First-principles data

Formula  Space group  Theory  a-axis length [Å]  Length of lattice vector c [Å]  ρ$_{calc}$ [g cm⁻³]  ⟨d$_{NN}$⟩ [Å]  Shortest interatomic distance [Å]
tetragonal ordered Ta$_{0.8}$Nb$_{0.2}$  I4/m  DFT-r2SCAN  7.386  3.307  15.03  2.840  2.840